Simulation summary

Compound	Space group	Theory	Result	measured
CaPt2GeSi	P4/nmm	r2SCAN meta-GGA	electronic density of states N(E_F) with SO coupling 0.43 per eV per atom	-
Rb₃PbGe₂Cl₉	P3̄m1	r2SCAN+rVV10	m_h (∥ ab) 0.13 m0; c-axis hole mass m_h,c 0.12 m0	-
NaNpO₄	Cmmm	r2SCAN meta-GGA	formation energy per atom -2.54 eV per atom	-
MgHf₃N	Cmcm	r2SCAN meta-GGA	real part of the dielectric function at 633 nm 3.1; ε_2 at 633 nm 20	-
Zr₄Co₂N	Fd3̄m	r2SCAN meta-GGA	G-modulus 80.5 GPa; Young's modulus E 206 GPa; Poisson's ratio 0.28; density ρ 7.33 g/cm3; B 153 GPa; universal anisotropy 0.00	-
Mg₃NiRh₂Zn₃	P6̄2m	r2SCAN meta-GGA	CIELAB lightness L* 81; color coordinate a* 3; b* coordinate in CIELAB colour space 2; colour coordinate C* (CIELAB) 4	-
ordered Zr₀.₂₅Ti₀.₇₅V₂	Cm	r2SCAN meta-GGA	net magnetic moment μ 0.00 μB per atom	-
YGe	Pnma	r2SCAN meta-GGA	formation energy per atom -0.97 eV per atom	-
TiCrSi	P6̄2m	r2SCAN + SOC	MAE/V -0.42 MJ/m³; E_MAE -0.11 meV per magnetic atom; μ₀M_spin 0.36 T	-
SrRhPdSnSb	P4/nmm	HSE06 hybrid DFT	max abs(m) in Rh atomic spheres 0.43 μB	-
Y₃Au₇Sn₃	P6₃/m	r2SCAN meta-GGA	reflectance (λ = 450 nm) 53 %; reflectance (λ = 550 nm) 54 %; reflectance (λ = 633 nm) 58 %; reflectance (λ = 650 nm) 59 %	-
CaLa₃Sn₁₂	P4/mmm	r2SCAN meta-GGA	electronic density of states N(E_F) with SO coupling 0.59 per eV per atom	-
Mg₁₇CuZn₁₁	Cm	r2SCAN meta-GGA	intraband plasma frequency 4.40 eV; Fermi velocity v_F (rms) 6.50 ×10⁵ m/s; ρ_0λ product 17.7 ×10⁻¹⁶ Ω m²; smallest principal plasma frequency 4.37 eV; ω_p,max 4.46 eV; resistivity–mean free path product along the best axis 17.4 ×10⁻¹⁶ Ω m²	-
BiMn₇O₁₂	C2/m	r2SCAN+U	theoretical band gap including spin-orbit coupling 0.00 eV	-
WO₃	R3̄c	r2SCAN meta-GGA	5d-projected electron count per W site in the occupied bands 3.0; normalized first moment of the occupied W 5d projected density of states about the VBM -4.39 eV; 2p-projected electron count per O site in the occupied bands 4.8; normalized first moment of the occupied O 2p projected density of states about the VBM -2.61 eV	-
Al₂Se₃	Pnma	r2SCAN meta-GGA	bandgap (r2SCAN, SOC not included) 2.77 eV	Al2Se3 (α): band gap = 3.1 eV
C10H6OS2	P212121	r2SCAN+rVV10 shifted to the HSE06 gap	RI at 589 nm (along a) 1.96; refractive index n_b at 589 nm 2.24; refractive index n_c at 589 nm 2.22	-
Fr₂Pu₂O₇	C2/m	r2SCAN meta-GGA	average volume per atom 19.9 Å³/atom	-
MnAlW₂O₈	Pc	r2SCAN+U shifted to the HSE06 gap	theoretical blueshift of the absorption onset from the bandgap 0.11 eV; optical absorption edge at 10 μm⁻¹ (direct transitions only) 2.09 eV; linear absorption coefficient (direct transitions, 589 nm) 10 per μm; ideal solar cell efficiency η (thickness L = 0.5 μm, direct absorption) 28.5 %	-
In15Bi	P-6m2	r2SCAN meta-GGA	reflectance (λ = 450 nm) 91 %; reflectance (λ = 550 nm) 91 %; reflectance (λ = 633 nm) 91 %; reflectance (λ = 650 nm) 91 %	-
Sr₃Al₂Sn₄	C2/m	r2SCAN meta-GGA	elastic constant C44 22.3 GPa; elastic constant C55 24.8 GPa; elastic constant C66 33.6 GPa; elastic constant C15 3.4 GPa; elastic constant C25 -5.4 GPa; elastic constant C35 -4.7 GPa	-
LaPtCu2	R3m	r2SCAN meta-GGA	electronic density of states N(E_F) with SO coupling 0.42 per eV per atom; atomisation energy per atom including spin-orbit effects 4.72 eV per atom	-
EuYPd₂	Amm2	r2SCAN meta-GGA	V_zz(Eu) 2.11 ×10²¹ V/m²; asymmetry parameter η of the Eu EFG tensor 0.06; magnitude of e²qQ/h at the Eu site 46.0 MHz; highest nuclear quadrupole resonance frequency of europium 13.8 MHz; V_zz(Y) 1.88 ×10²¹ V/m²; asymmetry parameter η of the Y EFG tensor 0.91	-
SnO(SO4)	C2/c	r2SCAN meta-GGA	electron effective mass along a direction 6° from [001] 0.49 m0; effective mass of electrons at an angle of 6° to the normal of the (100) plane 0.71 m0; conduction-band effective mass along b 0.73 m0	-